CCSD(T)//ωB97X-D3(BJ) run on the gas-phase dissociation AlMe(OMe) → Al(OMe) + CH3 (remark: not checked against measurements) finished: BDE at 0 K = 1.33 eV